Calculated properties

Compound & Space group & System & lab value & Theory & Result \\
\hline
AgGe2SbTe4 & R3m & - & - & r2SCAN+rVV10 & ΔH$_f$ -0.06 eV atom⁻¹ \\
CsFe$_2$Te$_2$ & Cmmm & double counting: fixed, bands: r2scan, kelvin: 600 & - & r2SCAN+DMFT at 600 K with a fixed double counting & relative resistivity variation (assumed scattering rate 1/τ → 0.1/τ) 1 %; paramagnetic-state power factor at 600 K from dynamical mean-field theory 0.1 μW/(cm K²); electronic contribution to the thermal conductivity of the paramagnetic phase at 600 K (DMFT) 1.1 W m-1 K-1 \\
Tl$_2$Pb$_2$Zr$_2$TaNbO$_{12}$ & Pm & - & - & DFT-r2SCAN & ΔH$_f$ -2.55 eV atom⁻¹ \\
zinc blende beryllium telluride & - & - & - & r2SCAN+rVV10 & net magnetization 0.00 μB per atom \\
Na$_2$SbAsSe$_4$ & P1 & - & - & r2SCAN+rVV10 & shear modulus μ 11 GPa; elastic modulus 27 GPa \\
LiCu$_2$VO$_4$ & Pmn2$_1$ & (120) facet & - & DFT-r2SCAN & surface energy per unit area 0.48 J m-2 \\
Be$_2$NiO$_3$ & P4$_2$/mmc & - & - & HSEsol & volume per atom 7.6 Å^3/atom \\
ZnBe3Te4 & P-43m & - & - & DFT-HSE06 & net magnetization 0.00 μB per atom \\
Sc$_2$TaC$_2$N & P-3m1 & gap: HSE06, wavelength: 248, period: 100, width: 30, height: 150 & - & r2SCAN, with independent particles & index of refraction of the film at 248 nm 2.82; film k at 248 nm 1.72 \\
PbLu$_2$HfMo$_2$O$_{12}$ & P2/c & temperature: 300 & - & Boltzmann equation in PET-MAD, on a structure that the potential relaxed and DFT didn't & mean LTC at 300 K (phonon Boltzmann equation, machine-learned force field) 1.02 W m-1 K-1; avg. phonon linewidth/frequency (300 K, BTE, ML potential) 5.96 % \\
Re6OsIr & P-6m2 & - & - & DFT-r2SCAN & shear modulus μ 227 GPa; elastic modulus 572 GPa \\
AlSi4As & P3m1 & - & - & r2SCAN+rVV10 & ΔH$_f$ -0.13 eV atom⁻¹ \\
Tl4Si2Te5Se & P-1 & - & - & r2SCAN+rVV10 & κ$_L$ along a at 300 K (BTE, r2SCAN) 0.28 W m-1 K-1; κ$_L$ along b at 300 K (r2SCAN, phonon BTE) 0.22 W m-1 K-1; phonon thermal conductivity along the c axis at 300 K from r2SCAN Boltzmann transport calculations 0.25 W m-1 K-1; r2SCAN BTE mean free path Λ$_{50}$ at 50% thermal conductivity accumulation at 300 K 14.9 nm; isotopically pure average lattice thermal conductivity at 300 K (r2SCAN, BTE) 0.26 W m-1 K-1; relative weight of four-phonon processes in the scattering of heat-conducting phonons at 300 K (r2SCAN Boltzmann transport) 23.0 % \\
KRuO$_3$ & P6$_3$/mmc & - & - & r2SCAN, with HSE06's ε∞ & max. Gamma-point phonon frequency (incl. LO/TO splitting) 791 1/cm; maximum refractive index n over all polarization directions 3.12 \\
KCo$_2$As$_2$ & I4/mmm & - & - & DFT-r2SCAN & line resistivity at 8 nm linewidth and 300 K (square cross-section, r2SCAN) 30.8 μΩ-cm \\
Zn$_2$HfMo$_4$N$_8$ & P2/m & - & - & DFT-HSE06 & computed E$_{gap}$ 0.28 eV \\
BeCdGe$_2$P$_4$ & I-4 & - & - & strained cells' levels (r2SCAN, without spin-orbit coupling) & deformation potential constant E$_1$ for electrons 2.5 eV \\
Zn2SiO4 & Pmn21 & - & Zn2SiO4 (R-3): formation enthalpy -1636.7 kJ/mol, or -2.4233 eV/atom (298 K) & DFT-r2SCAN & ΔH$_f$ -2.24 eV atom⁻¹ \\
Pt$_2$SnO$_6$ & P-31m & - & - & DFT-r2SCAN & net magnetization 0.00 μB per atom \\
Mg$_3$P$_{16}$Te$_3$ & Pmn2$_1$ & - & - & r2SCAN+rVV10 & computed E$_P$ at the smallest direct gap 1.33 eV \\
LaAl$_3$Sn$_2$O$_8$ & Pn-3m & element: O & - & HSE06, with a core hole & HSE06 range of O 1s core-level binding energies over all sites 0.52 eV \\
CsIn$_2$Sb$_2$ & Immm & - & - & r2SCAN+rVV10 & net magnetization 0.00 μB per atom \\
Cu$_2$HgSiSe$_4$ & I-42m & - & - & DFT-r2SCAN & bulk elastic modulus 67 GPa \\
K4Cu3Zn4Ge3As13 & R3 & - & - & DFT-r2SCAN & shear modulus μ 38 GPa; elastic modulus 94 GPa \\